With r2SCAN meta-GGA, we obtain for rhombohedral Rh₄Sc₃ in R-3 a mean Bader basin volume (Sc) of 9.9 Å³ and a mean Bader basin volume (Rh) of 20.6 Å³.